Relaxed structures from a DFT study of a free-standing (110) film of 8 cation layers cut from polar orthorhombic (Pca21) HfO2; polar axis c, at -1.5% biaxial strain, bare

They can include metastable forms, forms that only their symmetry keeps from distorting, and reference structures, such as a clean host or a free molecule. Many lattices were held, and may come from another functional. Learned potentials proposed many of the starting structures, and made any amorphous part.

A film (16 Hf and 32 O atoms), relaxed in r2SCAN+rVV10:
48
Lattice="4.9625 0 0 0 7.1333 0 0 0 29.3" pbc="T T F"
O 1.744 1.278 7.02
O 0.193 4.739 7.826
O 2.646 5.643 7.888
Hf 1.039 2.88 8.033
Hf 1.092 6.837 8.057
O 4.672 1.408 8.304
O 2.675 3.007 9.109
Hf 3.648 4.859 9.342
O 2.098 0.345 9.771
O 4.718 6.551 9.893
Hf 3.795 1.46 10.073
O 0.058 3.302 10.093
O 2.251 4.942 10.946
Hf 1.269 6.721 11.5
O 0.083 1.304 11.787
O 2.619 2.098 11.754
Hf 1.1 3.445 11.89
O 0.079 5.278 12.293
O 2.65 6.833 12.981
Hf 3.613 1.588 13.468
O 4.928 3.153 13.693
O 2.39 3.894 13.65
Hf 3.807 5.348 13.902
O 4.793 0.107 14.291
O 2.31 1.626 15.005
Hf 1.326 3.519 15.397
O 4.874 4.975 15.648
O 2.449 5.714 15.609
Hf 1.131 0.144 15.83
O 0.168 2.033 16.317
O 2.561 3.587 17.006
Hf 3.584 5.42 17.409
O 2.562 0.433 17.51
O 0.137 6.771 17.545
Hf 3.752 2.145 17.799
O 4.735 3.924 18.35
Hf 1.315 0.274 19.225
O 2.54 5.566 19.204
O 2.238 2.316 19.408
O 4.58 1.387 19.529
Hf 1.169 4.009 19.956
O 0.193 5.861 20.188
O 2.19 0.326 20.996
Hf 3.574 2.03 21.242
Hf 3.521 5.989 21.266
O 0.166 3.224 21.41
O 2.676 4.129 21.472
O 4.226 0.455 22.28
